Calculations on the (110) surface of MgSc2Al [Fm-3m] (9.7 Å film) with DFT (PBEsol) yield a work function of 4.08 eV. With DFT (PBEsol), we obtain for the (11-20) surface of HfWN2 [P-6m2] (t_film = 5.5 Å) a work function of 3.24 eV. As measured, Zr (P63/mmc) has a work function of 4.05 eV (thermionic). Calculations on the (0001) surface of ω-Zr (t_film = 8.3 Å) with rVV10 yield a work function of 3.80 eV. Calculations on the (110) surface of beta-SrSi2 (t_film = 7.8 Å) with DFT (PBEsol) yield a work function of 3.39 eV. With DFT (PBE), we obtain for a substitutional N impurity (N_C) in a sheet of C (1/32 substitution) (remark: doubtful) a work function of 3.39 eV. Calculations on the (010) surface of MgYRu [Cmcm] (t_film = 9.1 Å) with DFT (PBEsol) yield a work function of 3.40 eV. With DFT (PBE), we obtain for the (001) surface of CuAuSn [I4/mmm] (t_film = 19.4 Å) a work function of 4.52 eV. Calculations on a two-dimensional (2D) nanosheet of ZrTe2 [P-3m1] (5-layer) with PBE+D3(BJ) yield a work function of 4.86 eV.